Simulation summary

Task: estimate the DFT (r2SCAN) result for the (11-22) surface of DyFe4Be in P6/mmm.
Answer: surface energy 2.00 J/m2

Q: What does HSE06 with spin-orbit coupling give for orthorhombic CuKSe2 in Pnma?
A: The band gap by HSE06 with spin-orbit coupling is 0.00 eV, the inversion energy by HSE06 (negative if inverted) is -0.30 eV and the topological band gap by HSE06 is 0.00 eV.

Q: What does DFT (r2SCAN) give for Heusler AlZrPd2?
A: The root-mean-square Fermi velocity is 4.69 10⁵ m/s, the plasma frequency along a is 4.69 eV, the plasma frequency along b is 4.69 eV and the plasma frequency along c is 4.69 eV.

Q: What does DFT (r2SCAN) give for tetragonal AlCdAgTe3 in I-42d?
A: The shear modulus is 16 GPa and the Young's modulus is 43 GPa.

Q: What does r²SCAN+rVV10 give for tetragonal ordered InSb0.5P0.5 in P-4m2?
A: The density is 5.33 g/cm³, the energy above competing phases is 43 meV/atom and the cohesive energy is 3.14 eV/atom.

Task: estimate the r²SCANh result for monoclinic Ta6SrO16 in Cm.
Answer: magnetic moment 0.00 μB/atom

Task: estimate the Boltzmann equation in the hybrid HSE06, with V's mass set to 24.3 result for monoclinic VMg4O5 in C2/m (temperature: 300, mass of: V, mass: 24.3).
Answer: mean width of the phonons, as a share of their frequency, at 300 K by the Boltzmann equation in HSE06, with one element's mass changed 0.68 %, share of the lattice thermal conductivity that is tunnelling between modes at 300 K by the Boltzmann equation in HSE06, with one element's mass changed 2.37 %, share of the heat-carrying phonons' scattering that is by four-phonon collisions at 300 K by the Boltzmann equation in HSE06, with one element's mass changed 8.5 % and free path beyond which half of the heat is carried at 300 K by the Boltzmann equation in HSE06, with one element's mass changed 37.7 nm

Task: estimate the DFT (r2SCAN) result for orthorhombic In2CaO4 in Pnma.
Answer: bulk modulus 150 GPa